Simulation summary

At the HSE06 level, a Ga DB backed by three N atoms near the GaN(0001)/HfO2 interface (0.7 Å into the GaN from interface 1, the Ga face, (0001), of GaN against HfO2, total charge 0, reaction: Ga• + H2 → Ga-H + H) (remark: one path at one site in one model; not checked against measurements) shows a reaction energy from separated reactants to separated products of 1.05 eV.